The (111) surface of ErFe2Co2B (Cmm2, no. 35) was studied in r2SCAN, where its surface energy equals 2.4 J/m2.
Within r2SCAN, HgZn2Se3 (Imm2, no. 44) is found to have a bulk modulus of 60 GPa.
The (111) surface of Hf3Ga3C (Fd-3m, no. 227) was studied in r2SCAN, where its surface energy equals 1.5 J/m2.
AgCrSnSe2S2 (Imm2, no. 44) was studied in HSE06, where its calculated band gap equals 0.8 eV.
Within r2SCAN, Hf3B4 (Immm, no. 71) is found to have a shear modulus of 203 GPa and a Young's modulus of 468 GPa.
Hf3Zn3C (Fd-3m, no. 227) was studied in r2SCAN, where its volume equals 16 Å³/atom.
Within r2SCAN, Bi2InO4F (C2/m, no. 12) is found to have an electron effective mass of 0.53 m_e.
Measurements on AgInSe2 (I-42d) find a band gap of 1.18 eV. chalcopyrite silver indium selenide (I-42d, no. 122) was studied in DD-RSH-CAM with spin-orbit coupling, where its calculated band gap equals 1.2 eV.
Within r2SCAN, T2-Nb5SiB2 is found to have a spin polarisation of the current, negative for the minority spin of 0.00 %, a lowest plasma frequency of any direction of 2.95 eV, a highest plasma frequency of any direction of 3.20 eV, a resistivity times mean free path of 20.4 10⁻¹⁶ Ω m², a resistivity times mean free path, along the best axis of 19.3 10⁻¹⁶ Ω m² and a resistivity times mean free path, along the worst axis of 23.0 10⁻¹⁶ Ω m².
MgCu2Ga3 (Immm) was studied in r2SCAN, where its plasma energy in r2SCAN equals 6.09 eV, its resistivity at 300 K of a square wire 8 nm wide in r2SCAN equals 20.0 μΩ cm, its phonon-limited resistivity at 77 K by Ziman's formula in r2SCAN equals 3.02 μΩ cm, its Drude lifetime of the electrons at 300 K equals 8.23 fs, its rise of the phonon-limited resistivity with temperature at 300 K in r2SCAN equals 0.352 % per K and its ratio of the highest to the lowest resistivity by direction in r2SCAN equals 1.94.
Within r2SCAN, MgV4Ru5 (P4/mmm) is found to have a density of 8.89 g/cm³, an energy above competing phases of 7 meV/atom, a cohesive energy of 5.53 eV/atom and a states at Fermi level of 0.74 per eV per atom.
Within r2SCAN, intrinsic part, bands filled at 300 K, CuIn2AsTe2 (I-4m2) is found to have a spin Hall conductivity in r2SCAN of 3 ħ/e S/cm and a spin Hall conductivity in r2SCAN with the spin along its own flow of 5 ħ/e S/cm.